{"formula": "monoclinic Ag3AlGa2O6", "sg": "C2/m", "case": "+1% uniaxial strain along [001]", "xc": "CHGNet 0.3.0 (machine-learned potential)", "volume per atom [Å^3/atom]": 12.2}